When orthorhombic Tm₃Fe₂Ge₃ (Cmcm) is calculated with r²SCAN, the formation energy is -0.66 eV/atom. When orthorhombic rubidium metatitanate (Cmce) is calculated with r²SCAN, the formation energy is -2.62 eV/atom. When trigonal La₄P₂Cl₃ (P3̄m1) is calculated with vdW-DF-cx, the formation energy is -1.99 eV/atom. When orthorhombic YCo₂Ga₃ (Cmcm) is calculated with r²SCAN, the formation energy is -0.41 eV/atom. When orthorhombic cobalt chromate (Cmcm) is calculated with r²SCAN, the formation energy is -1.65 eV/atom. We ran r²SCAN on cubic Ca₆HfO₈ (Fm3̄m) and found that its formation energy is -3.35 eV/atom. We ran r²SCAN on orthorhombic La₃IrSn (Pnma) and found that its formation energy is -0.86 eV/atom. When tetragonal hafnium diantimonide (P4/nmm) is calculated with vdW-DF-cx, the formation energy is -0.39 eV/atom.